| compound | space group | system | theory | work function φ [eV] |
|---|---|---|---|---|
| Rh2Sn3 | P63/mmc | (11-20) surface, 6.3 Å film | hybrid DFT (HSE06) | 4.61 |
| AuCu3-type Sn3Yb | - | (111) face, 5.3 Å film | DFT (PBEsol) | 3.58 |
| SbSe2 | - | Si_{Sb} in a sheet, 1 in 12 | TASK | 5.29 |
| Pd-Au compound Pd5Au | C2/m | (010) face, 4.1 Å film | hybrid DFT (HSE06) | 4.50 |
| BaIrGe (barium iridium germanide) | P4/nmm | (100) face, 10.5 Å film | DFT (r2SCAN) | 2.50 |
| NbNiSi | Pnma | (100) surface, 9.3 Å film | DFT (r2SCAN) | 3.19 |
| CHf4N | Cmmm | (010) face, 15.1 Å film | DFT (r2SCAN) | 3.47 |
| Ag2NiGaF8 (silver nickel gallium fluoride) | Cmmm | (010) face, 11.1 Å film | r²SCAN+rVV10 | 7.34 |
| Y2Pt6P (yttrium platinum phosphide) | R-3m | (10-11) face, 14.0 Å film | HISS | 4.19 |
| Hf3NiGe2 (hafnium nickel germanide) | Pnma | (100) face, 10.6 Å film | HISS | 4.33 |
| CaLa2Zn | Immm | (001) surface, 12.3 Å film | mBEEF | 2.54 |
| Zr-Ti-Cu compound ZrTiCu | P4/nmm | (100) face, 7.6 Å film | r²SCAN+rVV10 | 3.61 |
| BaPdSn3 | - | (100) film, about 10 Å thick, with Au for the outermost Pd | DFT (LDA) | 3.92 |
| TiMoAl2 | Imm2 | (010) surface, 8.4 Å film | optB88-vdW | 4.41 |
| Ta-V-W compound TaVW4 | P4/mmm | (110) face, 6.7 Å film | HSE12+SOC | 4.93 |
| TiIrCoGe | I-4m2 | (100) surface, 9.6 Å film | DFT (LDA) | 4.39 |